DFT results

(101̄2)-oriented PbSb2O6-type MnSb₂O₆ surface, outermost layer O, subsurface Sb / r2SCAN+U / on-site magnetic moment μ of the outermost Mn atoms: 4.15 μ_B
(100)-oriented Cu(BF₄)₂ surface (space group C2/m), outermost layer F, subsurface B, F and 2 F / r2SCAN+rVV10 / on-site magnetic moment μ of the outermost Cu atoms: 0.77 μ_B
(001)-oriented SrCaCrF₇ surface (space group Pnma), outermost layer Ca, subsurface 2 F / r2SCAN+U / on-site magnetic moment μ of the outermost Cr atoms: 2.40 μ_B
(101)-oriented C₃H₈Cl₅N₂NaO₂Os surface (space group P1̄), outermost layer H, subsurface O / r2SCAN+rVV10 / on-site magnetic moment μ of the outermost Os atoms: 0.95 μ_B
(100)-oriented ScCoP surface (space group Pnma), outermost layer Sc, subsurface Co / r2SCAN / on-site magnetic moment μ of the outermost Co atoms: 1.26 μ_B
(001)-oriented GaRuO₄ surface (space group P2₁/c), outermost layer 2 O, subsurface GaRu / r2SCAN / on-site magnetic moment μ of the outermost Ru atoms: 1.22 μ_B
FeMoN2 (space group P63/mmc), (0001) surface, ending in half a plane of Fe over N / r2SCAN / on-site magnetic moment μ of the outermost Fe atoms: 3.10 μ_B
(010)-oriented CuTi(PO₄)₂ surface (space group P2₁/m), outermost layer O, subsurface O and CuTiP₂O₄ / r2SCAN / on-site magnetic moment μ of the outermost Cu atoms: 0.71 μ_B
(001)-oriented C₆H₁₂N₂NiO₆ surface (space group P2₁), outermost layer H, subsurface OH₂ (out of CONH₃), C (out of CH), COH, H (out of CH), CNH (out of CONH₃) and O / r2SCAN+U+rVV10 / on-site magnetic moment μ of the outermost Ni atoms: 1.69 μ_B
(001)-oriented YCoGe surface (space group Pnma), outermost layer Y, subsurface Ge / r2SCAN / on-site magnetic moment μ of the outermost Co atoms: 1.68 μ_B
(001)-oriented double perovskite Mn₂CrSbO₆ surface, outermost layer half a plane of Mn₂O₂, subsurface 2 O / r2SCAN+U / on-site magnetic moment μ of the outermost Mn atoms: 3.97 μ_B / on-site magnetic moment μ of the outermost Cr atoms: 2.35 μ_B
Y3VO5(OH)3 (space group P21/m), (001) surface, ending in 2 O over 3 H / r2SCAN+U / on-site magnetic moment μ of the outermost V atoms: 0.70 μ_B
(010)-oriented K₂CoCl₄ surface (space group P2₁/c), outermost layer Cl, subsurface KCl / r2SCAN+U+rVV10 / on-site magnetic moment μ of the outermost Co atoms: 2.57 μ_B
(001)-oriented Ca₂CoIrO₆ surface (space group P2₁/c), outermost layer half a plane of Ca₂O₂, subsurface 2 O, CoIr, 2 O, Ca₂O₂ and 2 O / r2SCAN+U / on-site magnetic moment μ of the outermost Co atoms: 2.49 μ_B / on-site magnetic moment μ of the outermost Ir atoms: 1.05 μ_B
(0001)-oriented CrGeTe₃ surface (space group R3̄), outermost layer 3 Te, subsurface Ge / r2SCAN+rVV10 / on-site magnetic moment μ of the outermost Cr atoms: 3.20 μ_B
(010)-oriented Bi₄Ru₂O₁₁ surface (space group P1̄), outermost layer BiO, subsurface O and Bi / r2SCAN / on-site magnetic moment μ of the outermost Ru atoms: 1.23 μ_B
(011̄2)-oriented ilmenite-type MnGeO₃ surface (space group R3̄), outermost layer O, subsurface O and Mn / r2SCAN+U / on-site magnetic moment μ of the outermost Mn atoms: 4.08 μ_B
(001)-oriented Cs₂CrCl₄ surface (space group I4/mmm), outermost layer CsCl, subsurface CrCl₂ / r2SCAN+rVV10 / on-site magnetic moment μ of the outermost Cr atoms: 3.48 μ_B
Ca2Fe2Ge2C (space group C2/m), (20-1) surface, ending in Ge over Fe / r2SCAN / on-site magnetic moment μ of the outermost Fe atoms: 1.61 μ_B
(001)-oriented ZrMnP surface (space group Pnma), outermost layer Zr, subsurface P / r2SCAN / on-site magnetic moment μ of the outermost Mn atoms: 3.47 μ_B
(211)-oriented Zr₂CoH₅ surface (space group P4/ncc), outermost layer H, subsurface H and H / r2SCAN / on-site magnetic moment μ of the outermost Co atoms: 1.35 μ_B
(110)-oriented spinel MnSc₂S₄ surface, outermost layer half a plane of S, subsurface half a plane of Sc, half a plane of S and MnScS₂ / r2SCAN / on-site magnetic moment μ of the outermost Mn atoms: 4.14 μ_B
(001)-oriented Ag₄MnSb₂S₆ surface (space group P2₁/c), outermost layer S, subsurface Sb / r2SCAN / on-site magnetic moment μ of the outermost Mn atoms: 4.24 μ_B
(001)-oriented Hf₃Zr₂Fe₂ surface (space group C2/m), outermost layer Hf, subsurface Fe / r2SCAN / on-site magnetic moment μ of the outermost Fe atoms: 1.28 μ_B